Relaxed structures from a DFT study of Ni(CH2CHCH2)Cp adsorbed on Ni/Si-terminated NiSi(111) precovered with 3.5 CH3 per nm²

They can include metastable forms and reference structures, such as a clean host or a free molecule. Learned potentials proposed many of the starting structures, and made any amorphous part.

A slab (C12H22Ni43Si48), relaxed in rev-vdW-DF2 with the first 51 atoms held:
125
Lattice="12.2077 0 0 -3.6401 9.4845 0 0 0 27.5" pbc="T T F"
Si 10.925 0.632 6
Si 5.643 3.794 6
Si 0.36 6.955 6
Ni 10.224 2.833 6.214
Ni 4.942 5.995 6.214
Ni -0.341 9.156 6.214
Si 5.426 0.475 6.349
Si 0.144 3.637 6.349
Si 7.069 6.798 6.349
Si 1.746 1.488 6.425
Si 8.671 4.65 6.425
Si 3.389 7.811 6.425
Ni 3.874 2.291 6.56
Ni -1.409 5.453 6.56
Ni 5.516 8.614 6.56
Si 8.455 1.331 6.774
Si 3.172 4.492 6.774
Si -2.11 7.654 6.774
Ni 6.365 2.25 7.511
Ni 1.083 5.412 7.511
Ni 8.008 8.573 7.511
Ni -0.119 1.743 7.78
Ni 6.806 4.905 7.78
Ni 1.523 8.066 7.78
Si 9.998 2.662 8.517
Si 4.716 5.824 8.517
Si -0.567 8.985 8.517
Ni 2.372 1.702 8.731
Ni 9.297 4.863 8.731
Ni 4.015 8.025 8.731
Si 6.102 0.357 8.942
Si 4.499 2.505 8.866
Si 0.82 3.518 8.942
Si -0.783 5.667 8.866
Si 7.745 6.68 8.942
Si 6.142 8.828 8.866
Ni 8.229 1.16 9.077
Ni 2.947 4.321 9.077
Ni -2.336 7.483 9.077
Si 0.603 0.2 9.291
Si 7.528 3.361 9.291
Si 2.246 6.522 9.291
Ni 10.721 1.119 10.028
Ni 5.438 4.28 10.028
Ni 0.156 7.441 10.028
Ni 4.236 0.612 10.296
Ni -1.046 3.773 10.296
Ni 5.879 6.934 10.296
Si 2.147 1.531 11.033
Si 9.072 4.692 11.033
Si 3.789 7.854 11.033
Ni 1.448 3.731 11.223
Ni 6.701 0.575 11.278
Ni 8.348 6.894 11.343
Si 8.854 1.344 11.422
Si 5.171 2.391 11.423
Si -0.091 5.546 11.432
Si -1.709 7.717 11.412
Si 6.824 8.712 11.446
Si 3.587 4.51 11.452
Ni 2.05 6.313 11.529
Ni 0.405 0.039 11.605
Ni 7.336 3.194 11.586
Si -0.296 2.234 11.725
Si 6.606 5.391 11.763
Si 1.294 8.531 11.777
Ni 9.787 3.12 12.567
Ni 2.769 0.016 12.739
Ni 4.471 6.257 12.705
Ni 3.301 2.622 12.848
Ni -1.973 5.711 12.781
Ni 4.929 8.917 12.811
Si 6.532 0.245 13.647
Ni 5.819 2.495 13.58
Si 1.267 3.403 13.604
Ni 0.496 5.677 13.623
Ni 7.4 8.805 13.646
Ni -0.49 1.799 13.847
Si 2.543 6.609 13.817
Ni 6.402 5.024 13.922
Si 8.244 6.615 13.858
Si -1.059 7.475 13.868
Si 9.523 1.18 13.98
Si 7.94 3.264 13.991
Ni 1.068 8.252 13.955
Si 4.254 4.263 14.145
Si -1.046 4.052 14.246
Si 4.203 1.049 14.33
Si 5.796 7.305 14.326
Si -2.728 9.444 14.283
Ni 8.16 4.964 15.598
H -1.81 6.44 15.898
H 2.576 4.277 16.047
C 3.66 4.444 15.962
H 6.205 3.402 16.057
C -1.311 4.303 16.136
C 1.026 0.063 16.199
C 4.113 1.028 16.232
C 5.387 7.602 16.16
H 4.3 7.603 16.335
H 3.887 5.444 16.354
C 10.058 5.516 16.385
H 5.778 8.592 16.443
H 1.145 1.099 16.547
H -0.29 4.446 16.541
H 3.986 0.001 16.603
H 5.066 1.414 16.627
H 3.291 1.643 16.621
H 8.334 1.872 16.627
H 10.46 3.411 16.613
H 4.182 3.711 16.592
H -1.814 8.926 16.625
H 8.623 9.178 16.567
C 6.943 3.658 16.822
H 5.86 6.846 16.802
C 7.86 2.61 17.274
C 9.093 5.617 17.364
H 8.664 6.598 17.594
C 6.479 4.317 18.039
H 8.945 4.831 18.103
H 5.737 5.111 18.081
C 7.972 2.686 18.645
C 7.107 3.739 19.119
H 8.594 2.05 19.275
H 6.98 4.026 20.163

A slab (C12H22Ni43Si48), relaxed in rev-vdW-DF2 with the first 51 atoms held:
125
Lattice="12.2077 0 0 -3.6401 9.4845 0 0 0 27.5" pbc="T T F"
Si 10.925 0.632 6
Si 5.643 3.794 6
Si 0.36 6.955 6
Ni 10.224 2.833 6.214
Ni 4.942 5.995 6.214
Ni -0.341 9.156 6.214
Si 5.426 0.475 6.349
Si 0.144 3.637 6.349
Si 7.069 6.798 6.349
Si 1.746 1.488 6.425
Si 8.671 4.65 6.425
Si 3.389 7.811 6.425
Ni 3.874 2.291 6.56
Ni -1.409 5.453 6.56
Ni 5.516 8.614 6.56
Si 8.455 1.331 6.774
Si 3.172 4.492 6.774
Si -2.11 7.654 6.774
Ni 6.365 2.25 7.511
Ni 1.083 5.412 7.511
Ni 8.008 8.573 7.511
Ni -0.119 1.743 7.78
Ni 6.806 4.905 7.78
Ni 1.523 8.066 7.78
Si 9.998 2.662 8.517
Si 4.716 5.824 8.517
Si -0.567 8.985 8.517
Ni 2.372 1.702 8.731
Ni 9.297 4.863 8.731
Ni 4.015 8.025 8.731
Si 6.102 0.357 8.942
Si 4.499 2.505 8.866
Si 0.82 3.518 8.942
Si -0.783 5.667 8.866
Si 7.745 6.68 8.942
Si 6.142 8.828 8.866
Ni 8.229 1.16 9.077
Ni 2.947 4.321 9.077
Ni -2.336 7.483 9.077
Si 0.603 0.2 9.291
Si 7.528 3.361 9.291
Si 2.246 6.522 9.291
Ni 10.721 1.119 10.028
Ni 5.438 4.28 10.028
Ni 0.156 7.441 10.028
Ni 4.236 0.612 10.296
Ni -1.046 3.773 10.296
Ni 5.879 6.934 10.296
Si 2.147 1.531 11.033
Si 9.072 4.692 11.033
Si 3.789 7.854 11.033
Ni 8.378 6.916 11.223
Ni 6.707 0.578 11.291
Ni 1.439 3.732 11.251
Si 8.859 1.384 11.435
Si 5.181 2.389 11.425
Si -0.091 5.55 11.439
Si -1.693 7.726 11.412
Si 6.827 8.714 11.441
Si 3.584 4.51 11.451
Ni 2.054 6.323 11.529
Ni 0.4 0.045 11.594
Ni 7.339 3.199 11.573
Si 6.647 5.395 11.724
Si -0.342 2.244 11.756
Si 1.289 8.536 11.778
Ni 9.708 3.161 12.694
Ni 4.512 6.241 12.689
Ni 2.744 0.003 12.763
Ni 3.321 2.632 12.846
Ni -1.975 5.727 12.783
Ni 4.938 8.883 12.813
Si 6.533 0.237 13.638
Ni 5.833 2.476 13.605
Si 1.269 3.38 13.644
Ni 0.543 5.673 13.619
Si 8.275 6.758 13.591
Ni 7.365 8.885 13.657
Si 2.588 6.621 13.803
Si 9.486 1.194 13.932
Ni -0.525 1.854 13.887
Ni 6.636 4.916 13.856
Si -1.056 7.447 13.903
Ni 1.072 8.244 13.963
Si 4.398 4.272 14.116
Si 0.887 0.059 14.265
Si 4.182 1.043 14.315
Si -1.032 4.112 14.265
Si 5.91 7.2 14.269
Si 7.835 2.967 14.531
H 8.893 5.23 15.425
C 3.87 4.415 15.961
H 2.995 3.779 16.15
C -1.412 4.426 16.127
C 5.618 7.276 16.149
C 4.02 1.109 16.209
H 3.61 5.441 16.25
C -2.624 9.429 16.187
C 9.338 4.746 16.301
H 7.055 0.613 16.365
H -0.795 5.312 16.38
H 4.641 7.735 16.371
H 3.08 1.574 16.53
H -1.737 8.888 16.542
H 8.687 8.877 16.51
H 4.853 1.718 16.58
H 4.707 4.07 16.591
H 5.654 6.282 16.613
H 6.404 7.896 16.606
H 4.093 0.106 16.655
H 0.984 0.944 16.65
H 9.744 0.629 16.751
Ni 8.227 3.136 16.826
H -1.07 3.593 16.76
C 7.586 1.196 17.115
C 9.013 1.166 17.349
C 8.648 4.992 17.496
H 7.746 5.61 17.478
C 6.984 2.001 18.134
H 5.925 2.183 18.283
C 9.284 1.981 18.457
H 9.156 4.925 18.46
H 10.268 2.213 18.86
C 8.038 2.524 18.924
H 7.918 3.206 19.762

A slab (C12H22Ni43Si48), relaxed in rev-vdW-DF2 with the first 51 atoms held:
125
Lattice="12.2077 0 0 -3.6401 9.4845 0 0 0 27.5" pbc="T T F"
Si 10.925 0.632 6
Si 5.643 3.794 6
Si 0.36 6.955 6
Ni 10.224 2.833 6.214
Ni 4.942 5.995 6.214
Ni -0.341 9.156 6.214
Si 5.426 0.475 6.349
Si 0.144 3.637 6.349
Si 7.069 6.798 6.349
Si 1.746 1.488 6.425
Si 8.671 4.65 6.425
Si 3.389 7.811 6.425
Ni 3.874 2.291 6.56
Ni -1.409 5.453 6.56
Ni 5.516 8.614 6.56
Si 8.455 1.331 6.774
Si 3.172 4.492 6.774
Si -2.11 7.654 6.774
Ni 6.365 2.25 7.511
Ni 1.083 5.412 7.511
Ni 8.008 8.573 7.511
Ni -0.119 1.743 7.78
Ni 6.806 4.905 7.78
Ni 1.523 8.066 7.78
Si 9.998 2.662 8.517
Si 4.716 5.824 8.517
Si -0.567 8.985 8.517
Ni 2.372 1.702 8.731
Ni 9.297 4.863 8.731
Ni 4.015 8.025 8.731
Si 6.102 0.357 8.942
Si 4.499 2.505 8.866
Si 0.82 3.518 8.942
Si -0.783 5.667 8.866
Si 7.745 6.68 8.942
Si 6.142 8.828 8.866
Ni 8.229 1.16 9.077
Ni 2.947 4.321 9.077
Ni -2.336 7.483 9.077
Si 0.603 0.2 9.291
Si 7.528 3.361 9.291
Si 2.246 6.522 9.291
Ni 10.721 1.119 10.028
Ni 5.438 4.28 10.028
Ni 0.156 7.441 10.028
Ni 4.236 0.612 10.296
Ni -1.046 3.773 10.296
Ni 5.879 6.934 10.296
Si 2.147 1.531 11.033
Si 9.072 4.692 11.033
Si 3.789 7.854 11.033
Ni 6.737 0.589 11.204
Ni 8.352 6.885 11.232
Ni 1.427 3.75 11.307
Si 8.877 1.389 11.422
Si 5.163 2.405 11.403
Si -0.12 5.553 11.417
Si -1.715 7.678 11.443
Si 6.825 8.705 11.447
Ni 0.399 0.008 11.537
Si 3.587 4.548 11.458
Ni 7.326 3.195 11.593
Ni 2.051 6.364 11.603
Si 1.337 8.559 11.704
Si -0.341 2.22 11.776
Si 6.562 5.389 11.807
Ni 9.733 3.172 12.663
Ni -0.832 9.417 12.695
Ni 3.283 2.577 12.827
Ni -2.002 5.802 12.833
Ni 4.425 6.32 12.76
Ni 4.944 8.924 12.814
Si 6.534 0.231 13.508
Ni 5.758 2.473 13.569
Ni 0.483 5.628 13.597
Si 8.158 6.601 13.604
Ni 7.429 8.878 13.626
Si 1.243 3.427 13.671
Si 0.915 0.289 13.837
Ni 1.187 8.098 13.809
Si 9.491 1.195 13.977
Ni -0.567 1.94 13.956
Si 4.226 4.295 14.032
Ni 6.398 5.018 13.995
Si 7.836 3.178 14.059
Si -0.987 7.415 14.155
Si 4.221 0.909 14.252
Si -1.163 4.204 14.321
Si 2.549 6.221 14.285
Si 5.853 7.341 14.346
Ni 6.42 3.24 15.845
H 6.522 0.5 15.898
C -1.5 7.579 16
C 4.397 1.02 16.17
C -1.577 4.181 16.176
C 2.511 6.677 16.155
H -2.52 7.207 16.175
C 5.731 7.858 16.177
H 1.794 7.492 16.345
H -1.463 8.625 16.336
H 4.992 8.671 16.26
C 5.872 1.218 16.419
H 9.783 4.849 16.39
H 10.357 3.163 16.496
H 7.133 5.482 16.453
H 6.712 8.264 16.468
H 3.803 1.866 16.558
H -0.801 6.99 16.615
H 3.479 6.968 16.575
H 4.043 0.102 16.671
H 2.142 5.784 16.689
H -0.707 4.508 16.765
H 4.475 5.058 16.928
H 5.479 7.053 16.879
C 6.715 4.792 17.193
C 6.465 1.918 17.453
C 5.311 4.843 17.588
H 7.513 1.723 17.689
H 5.875 2.411 18.224
C 7.458 4.546 18.418
H 8.543 4.485 18.487
C 5.232 4.598 18.948
C 6.565 4.43 19.463
H 4.316 4.536 19.534
H 6.816 4.234 20.504

A slab (C12H22Ni43Si48), relaxed in rev-vdW-DF2 with the first 51 atoms held:
125
Lattice="12.2077 0 0 -3.6401 9.4845 0 0 0 27.5" pbc="T T F"
Si 10.925 0.632 6
Si 5.643 3.794 6
Si 0.36 6.955 6
Ni 10.224 2.833 6.214
Ni 4.942 5.995 6.214
Ni -0.341 9.156 6.214
Si 5.426 0.475 6.349
Si 0.144 3.637 6.349
Si 7.069 6.798 6.349
Si 1.746 1.488 6.425
Si 8.671 4.65 6.425
Si 3.389 7.811 6.425
Ni 3.874 2.291 6.56
Ni -1.409 5.453 6.56
Ni 5.516 8.614 6.56
Si 8.455 1.331 6.774
Si 3.172 4.492 6.774
Si -2.11 7.654 6.774
Ni 6.365 2.25 7.511
Ni 1.083 5.412 7.511
Ni 8.008 8.573 7.511
Ni -0.119 1.743 7.78
Ni 6.806 4.905 7.78
Ni 1.523 8.066 7.78
Si 9.998 2.662 8.517
Si 4.716 5.824 8.517
Si -0.567 8.985 8.517
Ni 2.372 1.702 8.731
Ni 9.297 4.863 8.731
Ni 4.015 8.025 8.731
Si 6.102 0.357 8.942
Si 4.499 2.505 8.866
Si 0.82 3.518 8.942
Si -0.783 5.667 8.866
Si 7.745 6.68 8.942
Si 6.142 8.828 8.866
Ni 8.229 1.16 9.077
Ni 2.947 4.321 9.077
Ni -2.336 7.483 9.077
Si 0.603 0.2 9.291
Si 7.528 3.361 9.291
Si 2.246 6.522 9.291
Ni 10.721 1.119 10.028
Ni 5.438 4.28 10.028
Ni 0.156 7.441 10.028
Ni 4.236 0.612 10.296
Ni -1.046 3.773 10.296
Ni 5.879 6.934 10.296
Si 2.147 1.531 11.033
Si 9.072 4.692 11.033
Si 3.789 7.854 11.033
Ni 1.445 3.733 11.186
Ni 6.704 0.579 11.27
Ni 8.348 6.901 11.336
Si 8.85 1.365 11.414
Si 5.159 2.391 11.436
Si 3.578 4.507 11.444
Si -0.104 5.547 11.441
Si -1.704 7.708 11.421
Si 6.817 8.721 11.415
Ni 2.034 6.312 11.535
Ni 0.398 0.054 11.645
Ni 7.324 3.199 11.593
Si -0.301 2.242 11.762
Si 6.609 5.395 11.764
Si 1.308 8.535 11.765
Ni 9.783 3.137 12.606
Ni 2.827 0.019 12.653
Ni 4.457 6.252 12.694
Ni -1.987 5.755 12.796
Ni 4.925 8.908 12.802
Ni 3.274 2.627 12.858
Si 1.268 3.536 13.522
Si 6.529 0.251 13.633
Ni 5.798 2.489 13.598
Ni 0.477 5.742 13.65
Ni 7.37 8.74 13.599
Si 2.552 6.645 13.811
Si 9.503 1.159 13.937
Ni -0.49 1.823 13.921
Ni 6.366 4.995 13.909
Si 8.191 6.535 13.85
Si -1.071 7.534 13.944
Ni 1.072 8.267 13.941
Si 7.913 3.265 14.007
Si -2.729 9.333 14.084
Si 4.228 4.261 14.162
Si 4.185 1.041 14.322
Si -1.08 4.13 14.258
Si 5.769 7.272 14.328
Ni 8.089 4.935 15.639
C 0.718 0.88 15.723
H -0.1 1.663 15.762
H -1.927 6.486 15.938
H 1.633 1.382 16.05
C 3.604 4.465 15.969
H 6.173 3.318 16.08
H 2.539 4.209 16.063
C 4.056 0.942 16.223
C -1.339 4.367 16.152
C 5.358 7.58 16.16
H 3.743 5.494 16.326
H 4.273 7.679 16.318
C 9.979 5.541 16.411
H 3.532 0.026 16.538
H 0.383 0.148 16.477
H 5.833 8.527 16.464
H 5.08 0.911 16.627
H 8.331 1.823 16.617
H 10.461 3.458 16.626
H 4.192 3.808 16.626
H -0.325 4.549 16.56
H 3.55 1.81 16.668
C 6.908 3.578 16.847
H 5.748 6.776 16.8
C 7.852 2.546 17.278
C 9.013 5.587 17.395
H 8.547 6.545 17.646
C 6.445 4.216 18.074
H 8.907 4.787 18.126
H 5.693 5.001 18.132
C 7.978 2.611 18.649
C 7.098 3.642 19.143
H 8.62 1.982 19.265
H 6.978 3.918 20.19

A slab (C12H22Ni43Si48), relaxed in rev-vdW-DF2 with the first 51 atoms held:
125
Lattice="12.2077 0 0 -3.6401 9.4845 0 0 0 27.5" pbc="T T F"
Si 10.925 0.632 6
Si 5.643 3.794 6
Si 0.36 6.955 6
Ni 10.224 2.833 6.214
Ni 4.942 5.995 6.214
Ni -0.341 9.156 6.214
Si 5.426 0.475 6.349
Si 0.144 3.637 6.349
Si 7.069 6.798 6.349
Si 1.746 1.488 6.425
Si 8.671 4.65 6.425
Si 3.389 7.811 6.425
Ni 3.874 2.291 6.56
Ni -1.409 5.453 6.56
Ni 5.516 8.614 6.56
Si 8.455 1.331 6.774
Si 3.172 4.492 6.774
Si -2.11 7.654 6.774
Ni 6.365 2.25 7.511
Ni 1.083 5.412 7.511
Ni 8.008 8.573 7.511
Ni -0.119 1.743 7.78
Ni 6.806 4.905 7.78
Ni 1.523 8.066 7.78
Si 9.998 2.662 8.517
Si 4.716 5.824 8.517
Si -0.567 8.985 8.517
Ni 2.372 1.702 8.731
Ni 9.297 4.863 8.731
Ni 4.015 8.025 8.731
Si 6.102 0.357 8.942
Si 4.499 2.505 8.866
Si 0.82 3.518 8.942
Si -0.783 5.667 8.866
Si 7.745 6.68 8.942
Si 6.142 8.828 8.866
Ni 8.229 1.16 9.077
Ni 2.947 4.321 9.077
Ni -2.336 7.483 9.077
Si 0.603 0.2 9.291
Si 7.528 3.361 9.291
Si 2.246 6.522 9.291
Ni 10.721 1.119 10.028
Ni 5.438 4.28 10.028
Ni 0.156 7.441 10.028
Ni 4.236 0.612 10.296
Ni -1.046 3.773 10.296
Ni 5.879 6.934 10.296
Si 2.147 1.531 11.033
Si 9.072 4.692 11.033
Si 3.789 7.854 11.033
Ni 1.437 3.737 11.201
Ni 8.375 6.919 11.23
Ni 6.713 0.581 11.268
Si 8.854 1.408 11.415
Si 3.574 4.505 11.443
Si -1.69 7.714 11.425
Si 6.822 8.724 11.406
Si 5.171 2.388 11.453
Si -0.109 5.549 11.456
Ni 2.035 6.325 11.541
Ni 0.397 0.067 11.633
Ni 7.326 3.206 11.592
Si 6.631 5.398 11.732
Si -0.34 2.252 11.783
Si 1.305 8.542 11.76
Ni 2.816 0.014 12.657
Ni 9.69 3.175 12.745
Ni 4.475 6.238 12.689
Ni -1.992 5.774 12.815
Ni 4.933 8.881 12.8
Ni 3.287 2.631 12.867
Si 1.274 3.537 13.543
Si 6.53 0.255 13.604
Ni 5.807 2.484 13.645
Si 8.177 6.619 13.577
Ni 7.354 8.802 13.601
Ni 0.498 5.743 13.656
Si 2.578 6.625 13.82
Si 9.492 1.159 13.888
Ni -0.502 1.847 13.94
Ni 6.512 4.928 13.862
Ni 1.08 8.249 13.929
Si -1.09 7.535 13.994
Si -2.734 9.39 14.079
Si 4.319 4.261 14.158
Si 4.177 1.019 14.31
Si -1.056 4.155 14.283
Si 5.841 7.208 14.279
Si 7.853 3.096 14.426
H 8.944 5.334 15.425
C 0.687 0.95 15.721
H -0.169 1.695 15.768
H 1.58 1.496 16.038
C 3.769 4.389 16
H 7.208 0.647 16.156
C 3.959 0.819 16.198
H 2.864 3.788 16.172
C -1.399 4.479 16.155
C 5.536 7.314 16.156
C 9.353 4.823 16.303
H 3.55 5.418 16.312
H 3.214 0.041 16.423
H -0.771 5.356 16.408
H 4.548 7.752 16.367
H 0.396 0.206 16.482
H 4.917 0.483 16.617
H 4.591 4.001 16.625
H 5.593 6.326 16.633
H 6.306 7.958 16.605
H 3.67 1.754 16.699
Ni 8.207 3.219 16.741
H -1.083 3.647 16.802
H 9.814 0.734 16.884
C 7.619 1.249 16.964
C 9.002 1.262 17.375
H 7.735 5.685 17.44
C 8.628 5.053 17.478
C 6.863 2.042 17.887
H 5.789 2.194 17.881
C 9.104 2.103 18.492
H 9.095 4.953 18.459
C 7.788 2.607 18.795
H 10.02 2.379 19.01
H 7.544 3.293 19.602

A slab (C12H22Ni43Si48), relaxed in rev-vdW-DF2 with the first 51 atoms held:
125
Lattice="12.2077 0 0 -3.6401 9.4845 0 0 0 27.5" pbc="T T F"
Si 10.925 0.632 6
Si 5.643 3.794 6
Si 0.36 6.955 6
Ni 10.224 2.833 6.214
Ni 4.942 5.995 6.214
Ni -0.341 9.156 6.214
Si 5.426 0.475 6.349
Si 0.144 3.637 6.349
Si 7.069 6.798 6.349
Si 1.746 1.488 6.425
Si 8.671 4.65 6.425
Si 3.389 7.811 6.425
Ni 3.874 2.291 6.56
Ni -1.409 5.453 6.56
Ni 5.516 8.614 6.56
Si 8.455 1.331 6.774
Si 3.172 4.492 6.774
Si -2.11 7.654 6.774
Ni 6.365 2.25 7.511
Ni 1.083 5.412 7.511
Ni 8.008 8.573 7.511
Ni -0.119 1.743 7.78
Ni 6.806 4.905 7.78
Ni 1.523 8.066 7.78
Si 9.998 2.662 8.517
Si 4.716 5.824 8.517
Si -0.567 8.985 8.517
Ni 2.372 1.702 8.731
Ni 9.297 4.863 8.731
Ni 4.015 8.025 8.731
Si 6.102 0.357 8.942
Si 4.499 2.505 8.866
Si 0.82 3.518 8.942
Si -0.783 5.667 8.866
Si 7.745 6.68 8.942
Si 6.142 8.828 8.866
Ni 8.229 1.16 9.077
Ni 2.947 4.321 9.077
Ni -2.336 7.483 9.077
Si 0.603 0.2 9.291
Si 7.528 3.361 9.291
Si 2.246 6.522 9.291
Ni 10.721 1.119 10.028
Ni 5.438 4.28 10.028
Ni 0.156 7.441 10.028
Ni 4.236 0.612 10.296
Ni -1.046 3.773 10.296
Ni 5.879 6.934 10.296
Si 2.147 1.531 11.033
Si 9.072 4.692 11.033
Si 3.789 7.854 11.033
Ni 6.713 0.573 11.245
Ni 8.356 6.892 11.245
Ni 1.413 3.731 11.276
Si 8.862 1.361 11.422
Si 3.571 4.514 11.429
Si -0.133 5.552 11.443
Si -1.703 7.68 11.449
Si 5.162 2.386 11.467
Si 6.812 8.706 11.466
Ni -3.248 9.48 11.541
Ni 7.311 3.175 11.575
Ni 2.028 6.335 11.579
Si -0.333 2.209 11.771
Si 6.609 5.383 11.762
Si 1.334 8.549 11.753
Ni 9.749 3.154 12.619
Ni 4.498 6.304 12.597
Ni -0.818 9.418 12.716
Ni 3.264 2.604 12.844
Ni -2.003 5.811 12.843
Ni 4.921 8.931 12.83
Si 6.52 0.267 13.638
Ni 0.469 5.645 13.633
Si 8.157 6.583 13.627
Ni 5.74 2.508 13.661
Si 1.209 3.408 13.656
Ni 7.409 8.852 13.664
Si 0.901 0.291 13.831
Ni -0.593 1.924 13.947
Si 7.845 3.251 13.939
Ni 6.407 5.015 13.925
Si 2.579 6.341 13.944
Ni 1.176 8.142 13.904
Si 9.468 1.192 13.986
Si 4.223 4.363 13.986
Si -1.008 7.435 14.185
Si 4.169 0.952 14.322
Si -1.179 4.192 14.316
Si 5.813 7.297 14.296
C -1.61 7.571 15.999
H -2.699 7.457 16.092
C 3.842 1.151 16.181
C 10.601 4.13 16.171
C 5.429 7.398 16.151
H 2.77 1.318 16.369
H 9.739 4.777 16.39
H 4.451 6.947 16.383
H -1.32 8.529 16.45
H 4.391 2.035 16.535
H 10.349 3.1 16.469
H 5.413 8.456 16.457
H 1.731 4.157 16.586
H -1.12 6.767 16.566
H 6.202 6.875 16.734
H 4.182 0.283 16.763
H -0.744 4.46 16.768
H 1.228 7.555 16.842
H 4.167 4.707 16.932
C 2.169 4.059 17.584
C 3.544 4.371 17.769
C 1.476 7.416 17.894
H 3.457 8.431 18.089
H 1.672 3.343 18.249
C 2.646 7.867 18.541
Ni 2.484 5.713 18.645
H -0.29 6.234 18.673
C 0.679 6.691 18.863
C 3.981 4.477 19.116
H 4.964 4.901 19.33
H 3.589 3.794 19.876
C 2.61 7.376 19.889
C 1.358 6.711 20.108
H 3.383 7.531 20.638
H 1.018 6.269 21.04

A slab (C12H22Ni43Si48), relaxed in rev-vdW-DF2 with the first 51 atoms held:
125
Lattice="12.2077 0 0 -3.6401 9.4845 0 0 0 27.5" pbc="T T F"
Si 10.925 0.632 6
Si 5.643 3.794 6
Si 0.36 6.955 6
Ni 10.224 2.833 6.214
Ni 4.942 5.995 6.214
Ni -0.341 9.156 6.214
Si 5.426 0.475 6.349
Si 0.144 3.637 6.349
Si 7.069 6.798 6.349
Si 1.746 1.488 6.425
Si 8.671 4.65 6.425
Si 3.389 7.811 6.425
Ni 3.874 2.291 6.56
Ni -1.409 5.453 6.56
Ni 5.516 8.614 6.56
Si 8.455 1.331 6.774
Si 3.172 4.492 6.774
Si -2.11 7.654 6.774
Ni 6.365 2.25 7.511
Ni 1.083 5.412 7.511
Ni 8.008 8.573 7.511
Ni -0.119 1.743 7.78
Ni 6.806 4.905 7.78
Ni 1.523 8.066 7.78
Si 9.998 2.662 8.517
Si 4.716 5.824 8.517
Si -0.567 8.985 8.517
Ni 2.372 1.702 8.731
Ni 9.297 4.863 8.731
Ni 4.015 8.025 8.731
Si 6.102 0.357 8.942
Si 4.499 2.505 8.866
Si 0.82 3.518 8.942
Si -0.783 5.667 8.866
Si 7.745 6.68 8.942
Si 6.142 8.828 8.866
Ni 8.229 1.16 9.077
Ni 2.947 4.321 9.077
Ni -2.336 7.483 9.077
Si 0.603 0.2 9.291
Si 7.528 3.361 9.291
Si 2.246 6.522 9.291
Ni 10.721 1.119 10.028
Ni 5.438 4.28 10.028
Ni 0.156 7.441 10.028
Ni 4.236 0.612 10.296
Ni -1.046 3.773 10.296
Ni 5.879 6.934 10.296
Si 2.147 1.531 11.033
Si 9.072 4.692 11.033
Si 3.789 7.854 11.033
Ni 6.709 0.578 11.241
Ni 8.344 6.889 11.243
Ni 1.432 3.739 11.25
Si 8.864 1.357 11.449
Si 5.15 2.397 11.449
Si -0.131 5.554 11.444
Si 6.801 8.713 11.444
Ni 7.318 3.155 11.525
Si 3.594 4.518 11.472
Ni 2.038 6.315 11.539
Si -1.706 7.673 11.45
Ni -3.242 9.477 11.526
Si -0.305 2.212 11.753
Si 6.589 5.37 11.777
Si 1.336 8.539 11.751
Ni 9.734 3.121 12.701
Ni 4.448 6.302 12.689
Ni -0.824 9.434 12.704
Ni -2.013 5.8 12.843
Ni 4.935 8.973 12.846
Ni 3.283 2.653 12.863
Si 6.517 0.252 13.612
Ni 5.8 2.525 13.61
Si 1.229 3.442 13.626
Ni 0.48 5.686 13.627
Si 8.135 6.588 13.604
Ni 7.437 8.877 13.613
Si 0.91 0.332 13.807
Si 7.824 3.53 13.789
Si 2.544 6.551 13.837
Ni -0.564 1.95 13.92
Ni 6.288 5.099 13.947
Ni 1.095 8.229 13.907
Si 9.519 1.126 14.181
Si -1.043 7.434 14.186
Si 4.188 1.034 14.284
Si -1.147 4.202 14.322
Si 5.82 7.379 14.307
Si 4.191 4.186 14.405
C 8.919 1.262 16.007
C -1.64 7.551 16.016
C 3.782 1.012 16.148
H 6.037 2.836 16.107
H 7.989 0.697 16.165
H 2.683 0.923 16.216
C -1.534 4.207 16.19
H 1.135 4.984 16.151
H -2.455 6.837 16.202
C 5.73 7.436 16.207
H 8.736 2.301 16.305
H 9.597 4.384 16.348
H -2.008 8.552 16.277
H 4.174 0.044 16.525
H 3.077 6.804 16.479
H 10.935 3.237 16.638
H 5.678 6.415 16.612
H 6.654 7.914 16.568
H 4.872 8.014 16.576
H 9.703 0.847 16.66
Ni 3.738 4.016 16.704
H -0.976 4.991 16.716
H -0.793 7.31 16.68
C 1.875 4.962 16.945
C 5.388 2.902 16.982
C 4.243 2.091 17.086
C 2.935 5.927 17.105
H 5.867 3.282 17.89
C 1.988 4.018 17.988
H 3.856 1.936 18.1
H 1.355 3.145 18.136
C 3.677 5.584 18.265
H 4.541 6.114 18.658
C 3.114 4.394 18.791
H 3.497 3.838 19.645
